Simulation summary

With WC, we obtain for Nb5 Pd2 Zr3 (space group Amm2, No. 38) (remark: doubtful: it includes the strain energy of another functional's geometry) a ΔHf of -0.12 eV/atom. With DFT-PBEsol, we obtain for In3AlN3P (space group P3m1) a ΔHf of -0.16 eV/atom.